Computed values

Zr(NEtMe)4 adsorbed on hydroxylated hexagonal La2O3(0001), with 10.0 OH per nm², non-dissociative adsorption, θ = 0.83 nm⁻² | rev-vdW-DF2//r2SCAN+rVV10 (remark: not checked against measurements; one of several forms of this termination; the surface is metastable, as it has a lower form; a bond of the surface opens) | adsorption energy (negative if bound): -1.50 eV
an isolated pair of neutral Al and Cd atoms, lowest electronic state found | scalar-relativistic r2SCAN | highest occupied orbital energy (1.1 Å apart): -5.33 eV | highest occupied orbital energy (1.2 Å apart): -5.09 eV | highest occupied orbital energy (1.3 Å apart): -4.93 eV | highest occupied orbital energy (1.4 Å apart): -4.80 eV | highest occupied orbital energy (1.5 Å apart): -4.68 eV | highest occupied orbital energy (1.6 Å apart): -4.53 eV